Simulation summary

Calculations on La4Zn3Ge (#123) with r²SCAN yield an absorption of a small sphere in water (400 to 700 nm) of 18 μm²/μm³ and an absorption of a small sphere in water (700 to 1350 nm) of 5.2 μm²/μm³.